r²SCAN+rVV10 run on TaC (100)–ML MoSSe (S side down) interface finished: work of separation without relaxation = 0.731 J m⁻², out-of-plane spacing between the 2D layer and the electrode = 2.94 angstrom, contact work function = 3.64 eV, VL shift on addition of the two-dimensional layer = 0.237 eV
r²SCAN+rVV10 run on orthorhombic AuSn₄ (010) on top of orthorhombic MoP₂ (010) finished: work of separation (WoS) = 1.13 J m⁻², shortest nearest-neighbor distance across the interface = 2.42 angstrom, contact potential = -0.648 eV
r²SCAN run on titanium dioxide (space group I4/mmm) finished: crystal density = 3.73 g/cm^3, energy relative to competing phases = 44 meV/atom, energy of cohesion = 6.74 eV atom⁻¹; vs experiment: TiO2 (phase not stated): cohesive energy 6.45 eV per atom (heats of formation); TiO2 (rutile, P42/mnm): density 4.23 g/cm³ (natural mineral)
r²SCAN+rVV10 run on rhombohedral AlF₃ (0001) on top of rhombohedral Y₆WO₁₂ (10-11) finished: work of separation (WoS) = 1.99 J m⁻², shortest nearest-neighbor distance across the interface = 1.70 angstrom, interface dipole potential = 2.84 eV
dielectric-dependent PBE0 run on a-Sc₀.₈Al₀.₂O₁.₅/4H-SiC gate stack (remark: a learned potential made the glass) finished: calculated band-gap energy of the gate insulator = 6.04 eV
HSE06 with spin-orbit coupling where it matters, over all directions run on PbHg₃CdZn₄Sn₃O₁₆ (space group P1) finished: CBM effective mass = 0.21 m₀
r²SCAN+rVV10 with HSE06 band edges run on P63/mmc Ti(0001) on Fm-3m BaF2(111) (remark: this method failed a lab check: a barrier's change between two metals on one substrate) finished: Schottky barrier Φn = 1.46 eV, Schottky barrier Φp = 7.37 eV
r²SCAN run on Al₅TiO₉ (space group P-1) finished: relative mass increase Δm/m0 for the first Ni uptake step = 7.7 %
r²SCAN+rVV10 with HSE06 band edges run on triclinic HfZrO₄ (110) [baddeleyite (110)]/rhombohedral LiNbO₃ (11-20) interface finished: valence-band offset (HfZrO₄ minus LiNbO₃) = 0.597 eV, conduction-band offset (HfZrO₄ minus LiNbO₃) = 0.929 eV
r²SCAN+rVV10 run on Fm-3m Al(100) on I4/mmm Ba2SnO4(001) finished: shortest nearest-neighbor distance across the interface = 1.80 angstrom, interface dipole potential = 2.93 eV
r²SCAN+rVV10 with HSE06 band edges run on hexagonal LaCu₂ (10-11) deposited on hexagonal InGaO₃ (11-20) (remark: this method failed a lab check: a barrier's change between two metals on one substrate) finished: Schottky barrier Φn = 0.0671 eV, Schottky barrier Φp = 3.23 eV
r²SCAN+rVV10 run on MoSi₂ (110)–ML WSe₂ interface finished: work of separation without relaxation = 0.664 J m⁻², out-of-plane spacing between the 2D layer and the electrode = 2.90 angstrom, contact work function = 4.16 eV, VL shift on addition of the two-dimensional layer = -0.102 eV